Computed values

compound & space group & system & method & remark & result \\
\hline
monoclinic Zn4S2SeTe & #8 & - & LDA & - & bulk modulus 72 GPa \\
NaGaH4 & F-43m & - & HISS & without LO-TO splitting & top optical phonon 1965 cm-1 \\
triclinic Ga3AlIn2As6 & #1 & - & HSE06 & - & calculated band gap 1.17 eV \\
Sc2GaP & Cmcm & +1% biaxial strain in the (001) plane, other dimensions held & PBEsol & - & lowest optical phonon at the zone centre (negative if imaginary) 78.01 cm⁻¹ \\
D022 vanadium trialuminide & - & -1.6% axial strain in the [100] direction & LDA & - & volume 14.0 Å³/atom \\
monoclinic TiRb2F4Cl2 & #12 & - & r2SCAN+D3(BJ) & doubtful & hole mass (harmonic mean over directions) 4.893 m_e \\
LuSi2TaO8 & I-4m2 & on the lattice of LaSi2TaO8 & r2SCAN & - & mean distance to the nearest neighbour 1.752 Å; mean distance from the Lu site to its 8 nearest neighbours 2.326 Å \\
Sn2GeSi9 & P3m1 & - & r2SCAN & - & density of states within about 0.4 eV of the Fermi level 0.098 states/eV per atom \\
tetragonal ordered Ge0.25Si0.75 & #115 & +1.6% axial strain in the [100] direction & PET-MAD-S 1.6 (machine-learned potential) & - & energy relative to the unstrained cell 1.957 meV/atom; uniaxial stress, positive in tension 1.972 GPa \\
hexagonal InPt5 & #189 & - & optB86b-vdW & - & energy of formation -0.19 eV/atom \\
triclinic ordered ScTe0.5Se1.5 & #1 & - & r2SCAN & - & calculated band gap 0.27 eV \\
tetragonal AlFeLa2O6 & #87 & (001) biaxial strain, ε = +1.5% & PBEsol+U & not the ground state & net moment 0.50 μB/atom \\
monoclinic Bi3Sr6I2Br & #12 & - & BLYP & - & hole mass (harmonic mean over directions) 0.396 m_e; energy of mixing from Sr2BiI and Sr2BiBr in the R-3m structure 3.265 meV/atom \\
tetragonal ordered KBr0.2I0.8 & #139 & - & LDA & - & hole mass (harmonic mean over directions) 1.169 m_e \\
cubic CoPtSi & #216 & - & MACE-MPA-0 (machine-learned potential) & - & lowest optical phonon at the zone centre (negative if imaginary) 206.7 cm⁻¹ \\
Lu2PdZnO6 & R-3 & - & BEEF-vdW & - & mean electron mass 2.36 m_e \\